Computed values

formula	case	functional	remark	log10 of the reactive sticking coefficient at 300 °C, neglecting site blocking by the layer
elementary step HCOOH* → HCO* + OH* over Ru(10-15) at a PhEt precoverage of 1.8 per nm²	1.69 nm² cell, PhEt: ethylbenzene	harmonic transition-state theory on rev-vdW-DF2	this method missed its lab check on clean surfaces' barriers; any barrier to entering the layer is left out	0.0